We ran HSE06-D3(BJ)//r²SCAN+rVV10 on methylsilane adsorbed on methylated a-SiO₂ slab modeling SiOCH, bearing 2.8 Si-CH₃ groups and 1.4 OH groups per nm² (1.45 nm² cell) (remark: not checked against measurements; one patch of a glass that a learned potential made; the slab may have a lower form) and found that its molecular adsorption energy (negative if bound) is -0.52 eV.